Simulation summary

r2SCAN+rVV10 gives the Fm-3m tantalum nitride (100)/P6_3/mcm Y5Si3(10-10) interface a work of separation of 2.25 J m-2, a shortest nearest-neighbour distance across the interface of 2.41 Å and a contact potential Vc of 0.51 eV.
r2SCAN+rVV10 gives the Pnma nickel monosilicide (111)/Immm RbO(011) interface a shortest nearest-neighbour distance across the interface of 1.88 Å and an interface dipole (ID) of 3.05 eV.
r2SCAN+rVV10 predicts that I41/amd HfSiO4(101) on Fm-3m Ni(111) (remark: this method missed its lab check) has an out-of-plane ε∞ of the film of 3.77.
r2SCAN with HSE06 band edges predicts that Pd3B on a diamond(001) substrate (remark: this method failed its lab check) has a φBn of 4.28 eV and a φBp of 1.01 eV.
HSE predicts that S in place of Si at the interface of NiSi2(111) on Si(111), type A (1.95×10¹⁴ per cm²) (remark: a lone dopant may differ; an idealized interface; the same calculation in r2SCAN failed its lab check) has a dopant energy at the interface relative to that in bulk NiSi2 of -1.21 eV and a ΔφBn, doped minus clean interface of -0.35 eV.
r²SCAN predicts that dinickel silicide on a silicon(111) substrate, with segregated In has an interface energy E_int of 0.64 J m-2.
r2SCAN+rVV10 with HSE06 band edges predicts that Pm-3m TiIr3(110) on top of F-43m boron arsenide (110) (remark: this method failed a lab check: a barrier's change between two metals on one substrate) has a φBn of 1.45 eV and a φBp of 0.30 eV.
r2SCAN+rVV10 with HSE06 band edges gives the P4_12_12 tellurium dioxide (110)/P2_1/c PrCuS2(001) heterojunction (remark: 4f levels left out) a valence band offset of TeO2 with respect to PrCuS2 of -1.31 eV and a conduction band offset of TeO2 with respect to PrCuS2 of 0.76 eV.
r²SCAN gives largely disordered CaCr on amorphous ZrO2 with 2 O/nm² between them (remark: a learned potential made the glass) a vacuum WF of the gate electrode with the dielectric removed of 2.993 eV and a work of separation W_sep without relaxation of 3.710 J m-2.
r2SCAN+rVV10 gives ruthenium aluminide (110)/bixbyite-structured indium oxide (110) (remark: the interface didn't stay intact; this method failed its lab check) a work of separation of 2.02 J m-2, a W_adh (upper limit 2 × metal surface energy) of 2.02 J m-2 and an angle of contact of 105 degrees.
r2SCAN+rVV10 gives the Cmcm Pd3Te2(010)/I-42d zinc silicon arsenide (100) interface (remark: this method failed a lab check: work of separation) a work of separation of 1.40 J m-2.
r²SCAN predicts that Ni2B on H-terminated diamond(111) has an interface energy E_int of 1.52 J m-2.
r2SCAN+rVV10 with HSE06 band edges gives P6/mmm NdGa2(0001) on top of Pca2_1 zirconia(100) (remark: this method failed a lab check: a barrier's change between two metals on one substrate; 4f levels left out) a φBn of 0.93 eV and a φBp of 4.57 eV.
HSE gives ZrSi2(010)/Si(001), O interstitial at the interface (at a coverage of 1.69 × 10¹⁴ atoms cm⁻²) (remark: an idealized interface; the same calculation in r2SCAN failed its lab check) a ΔφBn, doped minus clean interface of -0.07 eV.
HSE06 + SOC gives the interface of InGaAs (31.25% In) with ZnSeTe (25% Te) grown on InP(110) (remark: this method failed a lab check: barrier for electrons) a conduction band offset of ZnSe0.75Te0.25 with respect to In0.3125Ga0.6875As of 0.581 eV.
r2SCAN+rVV10 with HSE06 band edges gives the Fd-3m carbon(100)/I222 Ag2BaSnS4(001) heterojunction a valence band offset of C with respect to Ag2BaSnS4 of -0.85 eV and a conduction band offset of C with respect to Ag2BaSnS4 of 3.14 eV.
HSE predicts that Al_Ge or Al_Si at the Si0.75Ge0.25/Si(110) interface (at a coverage of 1.19 × 10¹⁴ atoms cm⁻²) (remark: the alloy is an ordered stand-in) has an energy of segregation from the silicon interior to the interface of -0.16 eV, a dopant energy at the interface relative to that in bulk Si0.75Ge0.25 of 0.02 eV and an energy to move the dopant from the silicon interior to the Si0.75Ge0.25 interior of -0.18 eV.
r2SCAN+rVV10 predicts that the P6_3/mmc ZrNi3(10-10)/Pna2_1 zinc germanium nitride (100) interface has a shortest nearest-neighbour distance across the interface of 2.05 Å and an interface dipole (ID) of -1.20 eV.
r2SCAN+rVV10 with HSE06 band edges gives the titanium(11-20)/monolayer molybdenum diselenide junction (remark: the sheet didn't stay whole; this method failed a lab check: a barrier's change between two contacts, against spectra) a φBn of 0.999 eV and a φBp of 0.806 eV.
r²SCAN predicts that the crystalline Zr3AlC4/a-HfO2 interface (remark: a learned potential made the glass; this method failed its lab check) has an effective work function (EWF) of 3.481 eV.
r2SCAN+rVV10 predicts that the Pmc2_1 AlInN2(110) [wurtzite (10-10)]/R-3m RbErS2(0001) interface has a work of separation of 0.34 J m-2, a shortest nearest-neighbour distance across the interface of 3.04 Å and an interface dipole (ID) of 2.04 eV.
r2SCAN with HSE06 band edges gives the largely disordered MoY/a-ZrO2 interface, interfacial oxygen 2 nm⁻² (remark: a learned potential made the glass; doubtful) a φBp of 4.40 eV.
r2SCAN+rVV10 with HSE06 band edges gives copper(111)/lithium oxide (110) a φBn of 3.69 eV.
r²SCAN gives the largely disordered Pt3Zr/a-ZrO2 interface, interfacial oxygen 7 nm⁻² (remark: a learned potential made the glass) a vacuum WF of the gate electrode with the dielectric removed of 5.429 eV.
r2SCAN+rVV10 predicts that the I4_1/amd dimolybdenum nitride (001)/Fddd silver selenate (001) interface has a shortest nearest-neighbour distance across the interface of 1.76 Å and an interface dipole (ID) of -1.94 eV.
r2SCAN+rVV10 with HSE06 band edges gives R-3m CaCN2(01-12) on C2/c Lu2SiO5(20-1) a valence band offset of CaCN2 with respect to Lu2SiO5 of 1.44 eV and a conduction band offset of CaCN2 with respect to Lu2SiO5 of -0.22 eV.
r2SCAN+rVV10 predicts that the R-3 La4Ti3O12(0001)/P3_221 silica(10-10) interface has a shortest nearest-neighbour distance across the interface of 1.63 Å.
r²SCAN gives NiGe(010)/Ge(001), O interstitial at the interface (at a coverage of 1.55 × 10¹⁴ atoms cm⁻²) (remark: another sort of site lies lower; the Fermi level reaches a band edge; an idealized interface; this method failed its lab check) an electron Schottky barrier height of 0.31 eV and a hole Schottky barrier height of 0.05 eV.
r2SCAN+rVV10 with HSE06 band edges gives P-6m2 WN(0001) on I41/amd CaCrO4(100) (remark: this method failed a lab check: a barrier's change between two metals on one substrate) a φBn of 0.22 eV and a φBp of 3.34 eV.
r2SCAN+rVV10 predicts that the Cmcm scandium monosilicide (010)/Pmn2_1 Cu3AsS4(010) interface (remark: this method failed a lab check: work of separation) has a work of separation of 2.28 J m-2.
r2SCAN+rVV10 gives tin(100)/anatase-structured titanium dioxide (001) an interfacial separation of 1.95 Å.
HSE06 + SOC predicts that Al0.5Ga0.5As0.625Sb0.375/AlP0.9375Sb0.0625 on GaAs(001) has a conduction band offset of AlP0.9375Sb0.0625 with respect to Al0.5Ga0.5As0.625Sb0.375 of -0.603 eV, a valence band offset of Al0.5Ga0.5As0.625Sb0.375 with respect to AlP0.9375Sb0.0625 of 1.001 eV, a computed band gap of Al0.5Ga0.5As0.625Sb0.375 of 1.276 eV and a computed band gap of AlP0.9375Sb0.0625 of 1.674 eV.